Computed values

r²SCAN gives B7Fe2 (No. 55) an interband ε2 (0.5 eV) of 43, an interband ε2 (0.75 eV) of 31, an interband ε2 (1 eV) of 27, an interband ε2 (1.25 eV) of 23, an interband ε2 (1.5 eV) of 21 and an interband ε2 (2 eV) of 18.

r2SCAN shifted to the HSE06 gap+SOC predicts that PbSnS2 (Pmc21) has a refractive index at long wavelengths of 3.51, an electronic permittivity of 12.4, a refractive index at 589 nm of 4.38, a birefringence at long wavelengths of 0.247, a birefringence at 589 nm of 0.275 and an onset of direct absorption at 1 per μm of 1.36 eV.

r²SCAN gives Sr2Ni2In (C2/c) a unscreened plasma energy of free electrons of 2.30 eV, a least unscreened plasma energy over polarisations of 1.90 eV, a lowest plasmon of 10.46 eV, a plasmonic quality −ε1/ε2 at 633 nm of 0.39, a sunlight absorbed by an opaque piece of 41 % and a daylight through a 10 nm film of 33 %.

r2SCAN+SOC predicts that C6H7N5O4S (No. 2) has a r2SCAN gap with the coupling of 3.27 eV.

r²SCAN predicts that Fe6SiV (No. 123) has an electrons per atom (filled shells, V 3d) of 3.9, a band centre from the Fermi level (filled shells, V 3d) of -2.69 eV, an electrons per atom (filled shells, Fe 3d) of 6.8, a band centre from the Fermi level (filled shells, Fe 3d) of -2.64 eV, an electrons per atom (filled shells, Si 3p) of 3.3 and a band centre from the Fermi level (filled shells, Si 3p) of -4.58 eV.

r2SCAN+rVV10 shifted to the HSE06 gap gives Br2FHgTl (No. 11) an onset of direct absorption at 1 per μm of 3.29 eV, a calculated onset above band gap of 0.27 eV, an onset of direct absorption at 10 per μm of 3.45 eV, a direct absorption at 589 nm of 0.00 per μm and an efficiency of an ideal solar cell 0.5 μm thick by direct absorption of 2.2 %.

r²SCAN predicts that HfIn6Y (No. 123) has a permittivity at 633 nm (ε1) of -8.6 and a permittivity at 633 nm (ε2) of 26.

r²SCAN gives AuLaPdSn2 (No. 11) a states at the Fermi level per eV per atom of its element (La 5d) of 0.70, a states at the Fermi level per eV per atom of its element (La 4f) of 0.10, a states at the Fermi level per eV per atom of its element (Pd 4d) of 0.27, a states at the Fermi level per eV per atom of its element (Au 5d) of 0.085, a states at the Fermi level per eV per atom of its element (Sn 5s) of 0.058 and a states at the Fermi level per eV per atom of its element (Sn 5p) of 0.37.

r²SCAN gives CsH3 (No. 63) a field gradient Vzz (Cs) of -3.97 ×10²¹ V/m², a field gradient's asymmetry (Cs) of 0.94, a quadrupole coupling size (Cs) of 0.329 MHz and a highest NQR line (Cs) of 0.064 MHz.

r²SCAN predicts that HfN6Nb3Sc2 (No. 12) has a states at the Fermi level of 0.30 per eV per atom.

r²SCAN gives Al3MoZr2 (No. 166) (remark: metallic, and in good metals electrons carry most of the heat) a bulk over shear modulus of 1.61, a longitudinal sound speed of 6.74 km/s, a transverse sound speed of 3.92 km/s, a mean sound speed of 4.35 km/s, a Debye temperature of 496 K and a minimum lattice thermal conductivity of 1.2 W/(m K).

r²SCAN predicts that CdLu3N (No. 221) has a sunlight absorbed by an opaque piece of 55 %, a daylight through a 10 nm film of 24 % and a mean interband ε2 from 800 to 2500 nm of 15.